{"compound": "rhombohedral Sn4AuPd2", "space_group": "#166", "system": "neutral tin antisite on the gold site, periodic cell with 28 atoms", "method": "rev-vdW-DF2", "density of states within about 0.4 eV of the Fermi level [states/eV per atom]": 0.353}
{"compound": "monoclinic GaBa2Te4", "space_group": "#11", "system": "tellurium-site bismuth (site 2 of 3), substituted fraction x = 1/16", "method": "DFT-PBEsol", "remark": "doubtful: the k-mesh, or the interpolation on it, may be too coarse", "density of states within about 0.4 eV of the Fermi level [states/eV per atom]": 0.257}
{"compound": "Ca2Co4Ga5Ge", "space_group": "Cm", "system": "middle pair", "method": "DFT-r2SCAN", "shortest distance between the two Ge atoms [Å]": 3.659}
{"compound": "YZnGa5", "space_group": "P4/mmm", "system": "neutral Y interstitial, 28-atom cell, from the pure elements", "method": "BEEF-vdW", "remark": "doubtful: it includes the strain energy of another functional's geometry", "formation energy [eV]": -1.94}
{"compound": "hexagonal SnAlMn4C2(11-20)", "space_group": "#187", "system": "7.3 Å slab", "method": "DFT-PBEsol", "remark": "not the ground state", "density of states within about 0.2 eV of the Fermi level [states/eV per atom]": 0.692, "spin polarisation near the Fermi level [%]": -22.09, "largest spin moment on one atom [μB]": 2.310}
{"compound": "triclinic Cu12PtNi", "space_group": "#2", "method": "GFN1-xTB (tight binding)", "volume [Å³/atom]": 14.0}
{"compound": "orthorhombic ZnPb3SSe3", "space_group": "#38", "method": "GAM", "remark": "doubtful: it relaxed to a cell whose proportions differ from the given one's by over 8%", "volume [Å³/atom]": 32.0}
{"compound": "monoclinic PtV3N", "space_group": "#12", "method": "DFT-PBEsol", "bulk modulus [GPa]": 258}
{"compound": "monoclinic Ni4Pd2FeMn", "space_group": "#6", "method": "DFT-PBEsol", "density of states within about 0.4 eV of the Fermi level [states/eV per atom]": 0.823, "spin polarisation near the Fermi level [%]": -24.07, "largest spin moment on one atom [μB]": 3.560}
{"compound": "tetragonal AgNi2Zr2(101)", "space_group": "#127", "system": "8.9 Å slab", "method": "DFT-HSE06", "work function [eV]": 3.44}
{"compound": "BaSrCa2Sb2O", "space_group": "I4mm", "system": "(100) surface, 9.6 Å film", "method": "DFT-r2SCAN", "surface energy [J/m2]": 0.88}
{"compound": "HfB", "space_group": "Cmcm", "system": "(001) surface, 6.4 Å film", "method": "DFT-PBEsol", "surface energy [J/m2]": 2.96}
{"compound": "Cu2GaAlTe4", "space_group": "I-4", "system": "Ge substituting for Al, 1 in 4", "method": "DFT-r2SCAN", "lattice constant a [Å]": 6.055, "lattice constant c [Å]": 12.05, "mean distance from the doped site to its 4 nearest neighbours [Å]": 2.759, "change in volume per atom [%]": 0.849}
{"compound": "triclinic VS2N3Cl2", "space_group": "#2", "system": "nitrogen-site phosphorus (next to 1 S and 1 V), 16.7% P doping", "method": "rVV10", "remark": "doubtful: the moment doesn't fit the electron count, so bands are partly filled on this k-mesh", "net spin moment of the cell [μB]": 1.2, "largest spin moment on one atom [μB]": 0.566}
{"compound": "In2S3", "space_group": "Pbam", "system": "sheet, 2 layers", "method": "HISS", "calculated smallest direct gap [eV]": 2.888, "hole mass (harmonic mean over directions) [m_e]": 0.534, "experiment": "bulk In2S3 (β, I41/amd): smallest direct gap = 2.03 eV (300 K, optical)"}
{"compound": "rhombohedral Zn2Pt3Ti2(0001)", "space_group": "#166", "system": "13.2 Å slab", "method": "DFT-r2SCAN", "surface energy [J/m2]": 0.96}